Calculated properties

Ta2O5 [Cmmm], +3.6% shear strain between [100] and [010] | rev-vdW-DF2 | elastic strain energy: 0.703 meV per atom | shearing stress: 0.820 GPa
Al2GaP2As [I-4m2], (001)-plane biaxial strain: +4.5% | r²SCAN+D3(BJ) | elastic strain energy: 33.04 meV per atom | half-trace of the in-plane stress tensor (compression negative): 5.333 GPa